Simulation summary

formula	system	theory	remark	result
(2×1) phase of F-covered Si(001)	reaction H2(g) + F* → H* + HF(g) (exchange with a surface group; the two bonds swap partners) at a surface Si atom, 2.36 nm² simulation cell	ωB97M-V//r2SCAN+rVV10	not checked against measurements	ΔE‡ (from the adsorbed state) 2.18 eV; transition-state energy relative to the separated reactants 2.10 eV; activation energy of the reverse reaction starting from the adsorbed products 1.65 eV; overall reaction barrier, maximum energy rise from any state to a subsequent state, including product desorption 2.18 eV
hydroxylated (101) surface of α-cristobalite SiO$_2$, 4.9 OH nm⁻², all single silanols	reaction O-HfI3* + H2S → O-HfI2(SH)* + HI (co-reactant's ligand exchange; following O-H* + HfI4 → O-HfI3* + HI; the grafted Hf is bonded to one O and one OH of the surface), 1.63 nm² simulation cell	HSE06-D3(BJ)//r2SCAN+rVV10	r2SCAN+rVV10 missed its lab check on barriers	ΔE‡ (from the adsorbed state) 0.95 eV; transition-state energy relative to the separated reactants 0.35 eV; activation energy of the reverse reaction starting from the adsorbed products 0.22 eV; overall reaction barrier, maximum energy rise from any state to a subsequent state, including product desorption 1.18 eV
(0001) face of beta-Si$_3$N$_4$ carrying 6.0 NH$_2$ and 6.0 NH groups per square nanometer	etch step (*N)2(*NH)TiF + H2O(g) → (*N)2TiF(OH)···*NH2 (H2O adding across the Ti-N back bond (to *NH); Ti in place of the reacting Si atom), lateral cell size: 1.50 nm²	HSE06-D3(BJ)//r2SCAN+rVV10 with a CCSD(T) cluster correction	r2SCAN+rVV10 missed its lab check on barriers	barrier height ΔE‡ above the adsorbed pre-reaction complex 0.83 eV; transition-state energy relative to the separated reactants 0.31 eV; E$_a$,rev 0.70 eV
Si$_{0.5}$Ge$_{0.5}$(100)-(2×1):H (1 H per dimer atom)	reaction SiH4 → SiH3* + H* (opening one of the surface's Si-Ge bonds), 1.22 nm² periodic slab model	optB88-vdW//r2SCAN+rVV10	r2SCAN+rVV10 missed its lab check on barriers; one random arrangement of the alloy	barrier height measured from the adsorbed state 1.93 eV; transition-state energy relative to the separated reactants 1.66 eV